Computed values

bare Co(0001), reaction Me* + H* → CH4 (ligand's removal by adsorbed hydrogen; following CH4 → Me* + H*), 0.84 nm² cell / r2SCAN+rVV10 / change in activation barrier due to zero-point energy -0.03 eV / ΔE$_{ZPE}$ of the reaction, with the products at infinite separation 0.09 eV
clean Re(0001), reaction NH3 → NH2* + H* (dissociative adsorption), 1.05 nm² supercell / r2SCAN+rVV10 / change in activation energy on including ZPE, with the adsorbed state as the initial state -0.21 eV / zero-point vibrational energy (ZPVE) correction to the TS energy, relative to the separated reactants -0.09 eV / ZPE(adsorbed state before reaction) − ZPE(separated reactants) 0.11 eV / ZPE correction to the reaction energy, separated reactants → product -0.03 eV
fluorinated α-Al$_2$O$_3$(0001) with 5.1 terminal F and 5.1 μ-F per nm², etch step *AlF2 + HCl(g) → *AlF2-Cl + H (on 1 O) (HCl splitting its H-Cl bond), cell area 1.37 nm² / r2SCAN+rVV10 / ΔE$_{ZPE}$, adsorbed reactant to TS -0.06 eV / zero-point vibrational energy (ZPVE) contribution to the transition state energy relative to isolated reactants 0.00 eV / ΔE$_{ZPE}$ of adsorption into the pre-reaction state 0.06 eV / zero-point energy correction to the reaction energy relative to the separated reactants 0.13 eV
amorphous SiO$_2$ terminated with free OH groups at 1.4 per nm², etch step (*O)3Si(OH) + H2O(g) → (*O)2Si(OH)2 + *OH (H2O breaking the Si-O back bond), Si site with initial Si-O bond lengths of 1.62, 1.63, 1.65 and 1.66 Å, cleavage of the 1.66 Å bond, 1.45 nm² surface cell / r2SCAN+rVV10 (remark: one patch of a glass that a learned potential made; one site of one small amorphous model; the surface is metastable, as it has a lower form) / ΔE$_{ZPE}$, adsorbed reactant to TS 0.02 eV / zero-point vibrational energy (ZPVE) contribution to the transition state energy relative to isolated reactants 0.12 eV / ΔE$_{ZPE}$ of adsorption into the pre-reaction state 0.09 eV / zero-point energy correction to the reaction energy relative to the separated reactants 0.13 eV
half-SH, half-H terminated Ge(100)-(2×1) surface (one of each per dimer, every SH on the same side of the row), etch step (*Ge)2(*GeH)Ge(SH) + HF(g) → (*Ge)2GeF(SH) + *GeH2 (HF breaking the Ge-Ge dimer bond), site Ge, bonds at the start: S 2.26 Å, Ge 2.45 Å, Ge 2.46 Å, Ge 2.50 Å, 1.28 nm² cell / r2SCAN+rVV10 / ZPE(TS) − ZPE(adsorbed state) -0.09 eV / ZPE correction to E$_{TS}$ (referenced to separated reactants) -0.02 eV / ZPE correction to E$_{ads}$ before reaction 0.07 eV / ZPE correction to the reaction energy (separated reactants → product) 0.01 eV
pristine AlAs(001) c(4×4)β, reaction Ga(CH3)3(g) → Ga(CH3)2* + CH3* (dissociative adsorption) at the two atoms of one dimer (bare As and bare As), site: central dimer of a block, cell area: 1.28 nm² / r2SCAN+rVV10 / change in activation energy on including ZPE, with the adsorbed state as the initial state 0.00 eV / zero-point vibrational energy (ZPVE) correction to the TS energy, relative to the separated reactants 0.05 eV / ZPE(adsorbed state before reaction) − ZPE(separated reactants) 0.04 eV / ZPE correction to the reaction energy, separated reactants → product 0.10 eV
bare TiN(100), reaction Ta(NMe2)5 → Ta(NMe2)4* + NMe2* (dissociative adsorption), 1.16 nm² cell / r2SCAN+rVV10 (remark: crowded by its periodic images; its electronic state is in doubt) / change in activation energy on including ZPE, with the adsorbed state as the initial state -0.03 eV / zero-point vibrational energy (ZPVE) correction to the TS energy, relative to the separated reactants -0.07 eV
β-Si3N4(0001) with 6.0 Cl and 6.0 NH per nm², etch step (*N)2(*NH)SiCl + HF(g) + H2O(g) → (*N)2(*NH)SiF + HCl(g) + H2O(g) (HF replacing Cl, with H2O as the proton's relay), 1.50 nm² cell / r2SCAN+rVV10 / ΔE$_{ZPE}$, adsorbed reactant to TS 0.01 eV / zero-point vibrational energy (ZPVE) contribution to the transition state energy relative to isolated reactants 0.18 eV / ΔZPE for co-adsorption of both molecules prior to reaction 0.17 eV / vibrational zero-point energy of the separated products relative to that of the separated reactants -0.03 eV
Si(100)-(2×1), with one H on each dimer atom, reaction Si-H* + Sn(iPr)(NMe2)3 → Si-Sn(iPr)(NMe2)2* + HNMe2 (ligand exchange on a hydrogen-ended surface), 1.18 nm² cell / r2SCAN+rVV10 / change in zero-point energy from the adsorbed initial state to the transition state -0.04 eV / ZPE contribution to the barrier height measured from the separated reactants -0.03 eV / change in zero-point energy upon adsorption, before any reaction 0.00 eV / vibrational zero-point energy of the separated products relative to the separated reactants 0.09 eV
clean β2(2×4)-reconstructed GaAs(001), reaction Sb(CH3)3(g) → Sb(CH3)2* + CH3* (dissociative adsorption) at the two atoms of one dimer (bare As and bare As), upper dimer, 2.55 nm² supercell / r2SCAN+rVV10 (remark: the adsorbed state is at another site) / change in activation energy on including ZPE, with the adsorbed state as the initial state -0.10 eV / ZPE(adsorbed state before reaction) − ZPE(separated reactants) 0.05 eV
TiO$_2$(101) (anatase), bare, reaction SiH3(NiPr2) → SiH3* + NiPr2* (dissociative adsorption), cell area 1.16 nm² / r2SCAN+rVV10 / change in zero-point energy from the adsorbed initial state to the transition state -0.03 eV / ZPE contribution to the barrier height measured from the separated reactants -0.01 eV / change in zero-point energy upon adsorption, before any reaction 0.02 eV / ZPE correction to the reaction energy, separated reactants to product 0.01 eV
(11-20) surface of α-AlF$_3$, ligand transfer F* + B(CH3)3 → CH3* + BF(CH3)2, which hands CH3 to a top Al atom (originally bonded to 5 F), 1.39 nm² supercell / r2SCAN+rVV10 / ZPE(TS) − ZPE(adsorbed state) -0.07 eV / ZPE correction to E$_{TS}$ (referenced to separated reactants) 0.04 eV / ZPE correction to E$_{ads}$ before reaction 0.11 eV / difference in zero-point vibrational energy between the separated products and the separated reactants 0.00 eV
otherwise clean InN(10-10), reaction GaCl2* → GaCl* + Cl* (decomposition of an adsorbed fragment; the group's Cl moves to a surface In atom that is three or more bonds from its site, and its Ga atom bonds to a surface N atom that is two bonds from its site) at two bonded surface atoms (In-H and N-GaCl2), 1.61 nm² cell / r2SCAN+rVV10 (remark: the surface rearranged as it relaxed) / zero-point vibrational correction to E$_a$, from the start of the path -0.02 eV